DLPNO-CCSD(T)/CBS//B3LYP-D4 plus ωB97M-V/SMD solvation run on the aqueous reaction S(O)2(OH)(OOH) + GeH2(GeH3)2 → H2SO4 + GeH2(GeH3)(OGeH3), undissociated molecules at 1 mol/L in pure water, no explicit solvent (remark: checked against only a few measurements) finished: Gibbs free energy change for the reaction at 25 °C = -367.3 kJ mol⁻¹
ωB97M-V/C-PCM//B3LYP-D4 run on HBr + GaCl2(SbH2)(H2O) reaction yielding GaBrCl2(H2O) + SbH3 in water, purely implicit solvation in pure water, undissociated molecules at 1 M (remark: checked against only a few measurements) finished: Gibbs free energy change for the reaction at 25 °C = -52.0 kJ mol⁻¹
ωB97M-V/SMD//B3LYP-D4 run on SiF(SiH3)3 + NH3 reaction yielding HF + Si(NH2)(SiH3)3 in water, purely implicit solvation in pure water, undissociated molecules at 1 M (remark: checked against only a few measurements; the continuum hydrates HF too weakly) finished: Gibbs free energy change for the reaction at 25 °C = 66.4 kJ mol⁻¹, Δ_rE (electronic) = 65.4 kJ mol⁻¹
DLPNO-CCSD(T)/CBS//B3LYP-D4 plus ωB97M-V/SMD solvation run on the aqueous reaction HBr + Ti(OH)3(NHTi(OH)3) → Ti(OH)3(NH2) + TiBr(OH)3, undissociated molecules at 1 mol/L in pure water, no explicit solvent (remark: checked against only a few measurements) finished: Gibbs free energy change for the reaction at 25 °C = -113.5 kJ mol⁻¹
LC-ωPBE-D3(BJ)/SMD//B3LYP-D4 run on the aqueous reaction H3PO4 + InCl2(SbH2)(H2O) → P(O)(OH)2(OInCl2(H2O)) + SbH3, undissociated molecules at 1 mol/L in pure water, no explicit solvent (remark: checked against only a few measurements) finished: Gibbs free energy change for the reaction at 25 °C = 16.3 kJ mol⁻¹
DLPNO-CCSD(T)/CBS//B3LYP-D4 plus ωB97M-V/SMD solvation run on H2O2 + SiH4 reaction yielding H2O + SiH3(OH) in water, purely implicit solvation in pure water, undissociated molecules at 1 M (remark: checked against only a few measurements) finished: Gibbs free energy change for the reaction at 25 °C = -425.0 kJ mol⁻¹
ωB97M-V/SMD//B3LYP-D4 run on the aqueous reaction HF + Si(OH)3(OB(OH)2) → B(OH)3 + SiF(OH)3, undissociated molecules at 1 mol/L in pure water, no explicit solvent (remark: ωB97M-V favors borates' fluorination far too much, to judge by measurements; the continuum hydrates HF too weakly) finished: Gibbs free energy change for the reaction at 25 °C = -44.6 kJ mol⁻¹, Δ_rE (electronic) = -35.8 kJ mol⁻¹
r²SCAN-D4/SMD//B3LYP-D4 run on HF + GeH(GeH3)(SiH3)2 reaction yielding GeHF(SiH3)2 + GeH4 in water, purely implicit solvation in pure water, undissociated molecules at 1 M (remark: checked against only a few measurements; the continuum hydrates HF too weakly) finished: Gibbs free energy change for the reaction at 25 °C = -9.9 kJ mol⁻¹
LC-ωPBE-D3(BJ)/SMD//B3LYP-D4 run on B(OH)2(NHBH2) + HF reaction yielding BH2(NH2) + BF(OH)2 in water, purely implicit solvation in pure water, undissociated molecules at 1 M (remark: ωB97M-V favors borates' fluorination far too much, to judge by measurements; the continuum hydrates HF too weakly) finished: Gibbs free energy change for the reaction at 25 °C = -58.8 kJ mol⁻¹
DLPNO-CCSD(T)/CBS//B3LYP-D4 plus ωB97M-V/SMD solvation run on aqueous process that converts H2O + Ga(OH)2(NHGa(OH)2(H2O))(H2O) to Ga(OH)2(NH2)(H2O) + Ga(OH)3(H2O), purely implicit solvation in pure water, undissociated molecules at 1 M (remark: checked against only a few measurements) finished: Gibbs free energy change for the reaction at 25 °C = -15.6 kJ mol⁻¹
LC-ωPBE-D3(BJ)/SMD//B3LYP-D4 run on the aqueous reaction H2O + GeHF2(SiH3) → H2 + GeF2(OH)(SiH3), undissociated molecules at 1 mol/L in pure water, no explicit solvent (remark: checked against only a few measurements) finished: Gibbs free energy change for the reaction at 25 °C = -19.9 kJ mol⁻¹
r²SCAN-D4/SMD//B3LYP-D4 run on aqueous reaction H13FSi9 (SMILES F[Si]12[SiH2][SiH]3[SiH2][SiH]([SiH2][SiH]1[SiH2]3)[SiH2]2) + H2O2 → H13FOSi9 (SMILES F[Si]12O[SiH2][SiH]3[SiH2][SiH]([SiH2][SiH]1[SiH2]3)[SiH2]2) + H2O, purely implicit solvation in pure water, undissociated molecules at 1 M (remark: checked against only a few measurements) finished: Gibbs free energy change for the reaction at 25 °C = -497.7 kJ mol⁻¹